We ran HSE06+SOC on hole carriers in T2-MgAl2C2 and found that its Seebeck coefficient (1e+18 cm⁻³ doping, 900 K) is 705 μV/K, its Seebeck coefficient (1e+19 cm⁻³ doping, 900 K) is 506 μV/K, its Seebeck coefficient (1e+20 cm⁻³ doping, 900 K) is 308 μV/K and its Seebeck coefficient (1e+21 cm⁻³ doping, 900 K) is 121 μV/K. When hole carriers in Ga4As3P in P-43m is calculated with HSE06+SOC, the Seebeck coefficient (1e+18 cm⁻³ doping, 900 K) is 627 μV/K, the Seebeck coefficient (1e+19 cm⁻³ doping, 900 K) is 430 μV/K, the Seebeck coefficient (1e+20 cm⁻³ doping, 900 K) is 245 μV/K and the Seebeck coefficient (1e+21 cm⁻³ doping, 900 K) is 105 μV/K. We ran HSE06+SOC on holes in K2B12H12 in Fm-3 (remark: The holes are so heavy that they may hop rather than move in bands, which the calculation assumes) and found that its Seebeck coefficient (1e+18 cm⁻³ doping, 900 K) is 969 μV/K, its Seebeck coefficient (1e+19 cm⁻³ doping, 900 K) is 770 μV/K, its Seebeck coefficient (1e+20 cm⁻³ doping, 900 K) is 572 μV/K and its Seebeck coefficient (1e+21 cm⁻³ doping, 900 K) is 374 μV/K. We ran HSE06+SOC on electrons in the conduction band of lead diselenide in I4/mcm and found that its Seebeck coefficient (1e+18 cm⁻³ doping, 900 K) is -48 μV/K, its Seebeck coefficient (1e+19 cm⁻³ doping, 900 K) is -65 μV/K and its Seebeck coefficient (1e+20 cm⁻³ doping, 900 K) is -107 μV/K. When electrons in the conduction band of MgCdSn2As4 in I-4 is calculated with r2SCAN+SOC (remark: The undoped crystal's own electrons and holes change the coefficient by 10 μV/K or more up to 10¹⁸ per cm³ at 900 K, and the second set's often at heavier doping and lower temperature too. Those values hang on the gap, and on giving electrons and holes the same relaxation time. r2SCAN usually makes a gap too narrow. HSE06 gives these bands a gap of 0.80 eV), the Seebeck coefficient (1e+18 cm⁻³ doping, 900 K) is -239 μV/K and the Seebeck coefficient (1e+19 cm⁻³ doping, 900 K) is -134 μV/K. When holes in tetragonal CsN3 in I4/mcm is calculated with r2SCAN+SOC (remark: The holes are so heavy that they may hop rather than move in bands, which the calculation assumes), the Seebeck coefficient (1e+18 cm⁻³ doping, 900 K) is 899 μV/K, the Seebeck coefficient (1e+19 cm⁻³ doping, 900 K) is 700 μV/K, the Seebeck coefficient (1e+20 cm⁻³ doping, 900 K) is 502 μV/K and the Seebeck coefficient (1e+21 cm⁻³ doping, 900 K) is 304 μV/K. When electrons in CaNb2O3(PO4)2 in C2/c is calculated with r2SCAN+SOC, the Seebeck coefficient (1e+18 cm⁻³ doping, 900 K) is -780 μV/K, the Seebeck coefficient (1e+19 cm⁻³ doping, 900 K) is -582 μV/K, the Seebeck coefficient (1e+20 cm⁻³ doping, 900 K) is -384 μV/K and the Seebeck coefficient (1e+21 cm⁻³ doping, 900 K) is -188 μV/K. We ran r2SCAN+SOC on holes in Cu4HfS4 in I-42m and found that its Seebeck coefficient (1e+18 cm⁻³ doping, 900 K) is 842 μV/K, its Seebeck coefficient (1e+19 cm⁻³ doping, 900 K) is 644 μV/K, its Seebeck coefficient (1e+20 cm⁻³ doping, 900 K) is 446 μV/K and its Seebeck coefficient (1e+21 cm⁻³ doping, 900 K) is 252 μV/K. When hole carriers in YMoN3 in P21/m is calculated with r2SCAN+SOC, the Seebeck coefficient (1e+18 cm⁻³ doping, 900 K) is 773 μV/K, the Seebeck coefficient (1e+19 cm⁻³ doping, 900 K) is 576 μV/K, the Seebeck coefficient (1e+20 cm⁻³ doping, 900 K) is 378 μV/K and the Seebeck coefficient (1e+21 cm⁻³ doping, 900 K) is 188 μV/K. When holes in AsTeSe in C2/m is calculated with r2SCAN+SOC (remark: The undoped crystal's own electrons and holes change the coefficient by 10 μV/K or more up to 10¹⁹ per cm³ at 600 K and up to 10¹⁹ at 900 K, and the second set's often at heavier doping and lower temperature too. Those values hang on the gap, and on giving electrons and holes the same relaxation time. r2SCAN usually makes a gap too narrow. HSE06 gives these bands a gap of 0.43 eV), the Seebeck coefficient (1e+18 cm⁻³ doping, 900 K) is 87 μV/K, the Seebeck coefficient (1e+19 cm⁻³ doping, 900 K) is 164 μV/K, the Seebeck coefficient (1e+20 cm⁻³ doping, 900 K) is 228 μV/K and the Seebeck coefficient (1e+21 cm⁻³ doping, 900 K) is 83 μV/K. When electrons in the conduction band of sodium acid fluoride in R-3m is calculated with r2SCAN+SOC, the Seebeck coefficient (1e+18 cm⁻³ doping, 900 K) is -576 μV/K, the Seebeck coefficient (1e+19 cm⁻³ doping, 900 K) is -379 μV/K and the Seebeck coefficient (1e+20 cm⁻³ doping, 900 K) is -190 μV/K. When hole carriers in Sc2GeTe4 in C2/m is calculated with r2SCAN+SOC (remark: The undoped crystal's own electrons and holes change the coefficient by 10 μV/K or more up to 10¹⁹ per cm³ at 600 K and up to 10²⁰ at 900 K, and the second set's often at heavier doping and lower temperature too. Those values, of which some even have their sign reversed, hang on the gap, and on giving electrons and holes the same relaxation time. r2SCAN usually makes a gap too narrow. HSE06 gives these bands a gap of 0.66 eV), the Seebeck coefficient (1e+18 cm⁻³ doping, 900 K) is -67 μV/K, the Seebeck coefficient (1e+19 cm⁻³ doping, 900 K) is 33 μV/K, the Seebeck coefficient (1e+20 cm⁻³ doping, 900 K) is 238 μV/K and the Seebeck coefficient (1e+21 cm⁻³ doping, 900 K) is 108 μV/K. We ran HSE06+SOC on hole carriers in alphaII-oxovanadium(V) phosphate and found that its Seebeck coefficient (1e+18 cm⁻³ doping, 900 K) is 764 μV/K, its Seebeck coefficient (1e+19 cm⁻³ doping, 900 K) is 565 μV/K, its Seebeck coefficient (1e+20 cm⁻³ doping, 900 K) is 369 μV/K and its Seebeck coefficient (1e+21 cm⁻³ doping, 900 K) is 186 μV/K. When electrons in Bi4Ti3O12 in I4/mmm is calculated with HSE06+SOC, the Seebeck coefficient (1e+18 cm⁻³ doping, 900 K) is -566 μV/K, the Seebeck coefficient (1e+19 cm⁻³ doping, 900 K) is -369 μV/K, the Seebeck coefficient (1e+20 cm⁻³ doping, 900 K) is -189 μV/K and the Seebeck coefficient (1e+21 cm⁻³ doping, 900 K) is -89 μV/K. When hole carriers in SrNb2O4 in Pbcm is calculated with r2SCAN+SOC, the Seebeck coefficient (1e+18 cm⁻³ doping, 900 K) is 590 μV/K, the Seebeck coefficient (1e+19 cm⁻³ doping, 900 K) is 395 μV/K, the Seebeck coefficient (1e+20 cm⁻³ doping, 900 K) is 207 μV/K and the Seebeck coefficient (1e+21 cm⁻³ doping, 900 K) is 80 μV/K. When hole carriers in Al2SnO(BO3)2 in R32 is calculated with HSE06+SOC (remark: The holes are so heavy that they may hop rather than move in bands, which the calculation assumes), the Seebeck coefficient (1e+18 cm⁻³ doping, 900 K) is 834 μV/K, the Seebeck coefficient (1e+19 cm⁻³ doping, 900 K) is 636 μV/K, the Seebeck coefficient (1e+20 cm⁻³ doping, 900 K) is 437 μV/K and the Seebeck coefficient (1e+21 cm⁻³ doping, 900 K) is 234 μV/K. When hole carriers in Zn2Sn3O8 in C2/m is calculated with r2SCAN+SOC, the Seebeck coefficient (1e+18 cm⁻³ doping, 900 K) is 849 μV/K, the Seebeck coefficient (1e+19 cm⁻³ doping, 900 K) is 650 μV/K, the Seebeck coefficient (1e+20 cm⁻³ doping, 900 K) is 452 μV/K and the Seebeck coefficient (1e+21 cm⁻³ doping, 900 K) is 256 μV/K. We ran r2SCAN+SOC on electrons in Sr2SnTe2S2 in P21/m (remark: The undoped crystal's own electrons and holes change the coefficient by 10 μV/K or more up to 10¹⁸ per cm³ at 600 K and up to 10¹⁹ at 900 K, and the second set's often at heavier doping and lower temperature too. Those values hang on the gap, and on giving electrons and holes the same relaxation time. r2SCAN usually makes a gap too narrow. HSE06 gives these bands a gap of 0.87 eV) and found that its Seebeck coefficient (1e+18 cm⁻³ doping, 900 K) is -259 μV/K, its Seebeck coefficient (1e+19 cm⁻³ doping, 900 K) is -356 μV/K, its Seebeck coefficient (1e+20 cm⁻³ doping, 900 K) is -197 μV/K and its Seebeck coefficient (1e+21 cm⁻³ doping, 900 K) is -76 μV/K. We ran HSE06+SOC on electrons in Sr3SiO in Pnma and found that its Seebeck coefficient (1e+18 cm⁻³ doping, 900 K) is -334 μV/K, its Seebeck coefficient (1e+19 cm⁻³ doping, 900 K) is -347 μV/K and its Seebeck coefficient (1e+20 cm⁻³ doping, 900 K) is -174 μV/K. When electrons in the conduction band of InGa5As4 in R3m is calculated with r2SCAN+SOC (remark: The undoped crystal's own electrons and holes change the coefficient by 10 μV/K or more up to 10²¹ per cm³ at 300 K, up to 10²¹ at 600 K and up to 10²¹ at 900 K, and the second set's often at heavier doping and lower temperature too. Those values hang on the overlap, and on giving electrons and holes the same relaxation time. r2SCAN can close a real gap. HSE06 gives these bands no gap), the Seebeck coefficient (1e+18 cm⁻³ doping, 900 K) is -9 μV/K, the Seebeck coefficient (1e+19 cm⁻³ doping, 900 K) is -9 μV/K, the Seebeck coefficient (1e+20 cm⁻³ doping, 900 K) is -9 μV/K and the Seebeck coefficient (1e+21 cm⁻³ doping, 900 K) is -7 μV/K. We ran HSE06 on electrons in Sr2NdTaO6 in P21/c and found that its Seebeck coefficient (1e+18 cm⁻³ doping, 900 K) is -702 μV/K, its Seebeck coefficient (1e+19 cm⁻³ doping, 900 K) is -505 μV/K, its Seebeck coefficient (1e+20 cm⁻³ doping, 900 K) is -318 μV/K and its Seebeck coefficient (1e+21 cm⁻³ doping, 900 K) is -164 μV/K. When hole carriers in C10H26IKN2O6 in P-1 is calculated with HSE06+SOC (remark: The holes are so heavy that they may hop rather than move in bands, which the calculation assumes), the Seebeck coefficient (1e+18 cm⁻³ doping, 900 K) is 782 μV/K, the Seebeck coefficient (1e+19 cm⁻³ doping, 900 K) is 583 μV/K, the Seebeck coefficient (1e+20 cm⁻³ doping, 900 K) is 384 μV/K and the Seebeck coefficient (1e+21 cm⁻³ doping, 900 K) is 179 μV/K. We ran HSE06+SOC on electrons in the conduction band of cubic double perovskite barium yttrium niobate and found that its Seebeck coefficient (1e+18 cm⁻³ doping, 900 K) is -769 μV/K, its Seebeck coefficient (1e+19 cm⁻³ doping, 900 K) is -570 μV/K, its Seebeck coefficient (1e+20 cm⁻³ doping, 900 K) is -372 μV/K and its Seebeck coefficient (1e+21 cm⁻³ doping, 900 K) is -177 μV/K. When electrons in the conduction band of Ca2RuH6 in Fm-3m is calculated with r2SCAN+SOC, the Seebeck coefficient (1e+18 cm⁻³ doping, 900 K) is -688 μV/K, the Seebeck coefficient (1e+19 cm⁻³ doping, 900 K) is -490 μV/K, the Seebeck coefficient (1e+20 cm⁻³ doping, 900 K) is -295 μV/K and the Seebeck coefficient (1e+21 cm⁻³ doping, 900 K) is -122 μV/K.